PBEsol run on C8H9NTe in P-1, triclinic (remark: doubtful: it includes the strain energy of another functional's geometry) finished: enthalpy of formation = -0.01 eV/atom
BLYP run on RhCu11 in C2/m, monoclinic finished: enthalpy of formation = 0.00 eV/atom
LDA run on V3CuN in Pm-3m, cubic finished: enthalpy of formation = -0.62 eV/atom
LDA run on Ga3Al3As2Sb4 in P3m1, trigonal finished: enthalpy of formation = -0.17 eV/atom
r2SCAN+rVV10 run on W2VSe6 in C2/m, monoclinic (remark: doubtful: it includes the strain energy of another functional's geometry) finished: enthalpy of formation = -0.58 eV/atom
PET-MAD-S 1.6 (machine-learned potential) run on Ca4MgTe4S in Immm, orthorhombic finished: enthalpy of formation = -1.82 eV/atom
vdW-DF3-opt2 run on AgBiTe2 in R-3m, rhombohedral, R-3m symmetry prior to optimization (remark: doubtful: it includes the strain energy of another functional's geometry) finished: enthalpy of formation = -0.13 eV/atom
r2SCAN+D3(BJ) run on 2H-NbTe2 in P63/mmc, hexagonal finished: enthalpy of formation = -0.52 eV/atom